According to r2SCAN meta-GGA, a (101) slab of TlAlPo₂ (I4/mcm) (t_film = 8.1 Å) has an E_surf of 0.34 J/m^2. According to r2SCAN meta-GGA, In₂Ga₂P₃Sb (P1) has a lattice parameter a of 4.109 Å, a length of lattice vector b of 7.171 Å and a lattice parameter c of 7.178 Å. According to HSE06 hybrid DFT, neutral Pt_Mg in Mg₂PtPd₃ (Cmmm) (36-atom supercell, referenced to the pure elements) (remark: doubtful: it includes the strain energy of another functional's geometry) has a defect formation enthalpy ΔHf of 1.48 eV. At the WC level, Ag₄Sb₃AsSe₄ (Pm) (remark: doubtful: it includes the strain energy of another functional's geometry) shows a ΔH_mix relative to AgSbSe (Pnma) and AgAsSe (Pnma) of -0.699 meV/atom. According to r²SCAN+D3(BJ)-ATM, a (100) slab of TiV₅ (Cmmm) (t_film = 8.6 Å) has a work function of 4.85 eV. According to DFT (PBEsol), Mn₃NiSn₈ (P422) (remark: not the ground state) has an electronic density of states near the Fermi level (within about 0.4 eV) of 0.673 states/eV per atom, a spin polarization around the Fermi energy of -32.38 % and a maximum local spin moment of 2.502 μB. According to DFT-LDA, Ba₂TaRuO₆ (P4/mmm) has an electronic density of states near the Fermi level (within about 0.4 eV) of 0.287 states/eV per atom and a maximum local spin moment of 0.000 μB. At the MACE-MPA-0 (machine-learned potential) level, Si_C in MAX-phase Mo₂GaC (1/8 substitution) shows a substitution energy E_sub of 1.88 eV.